According to HSE06 on r²SCAN geometries, an O atom (bonded to 1 In, 1 Ga and 1 Zn; 2.69 Å from the defect) at an O vacancy (charge 0; the missing O was bonded to 1 In, 1 Ga and 1 Zn; nearest metals In at 1.4 Å, Ga at 1.4 Å, Zn at 2.6 Å, Zn at 3.4 Å and Zn at 3.5 Å) in amorphous InGaZnO4 with a low mass density of 5.24 g cm⁻³ (remark: such values missed their lab check; a learned potential made the glass) has an oxygen-17 quadrupolar coupling C_Q of 5.61 MHz.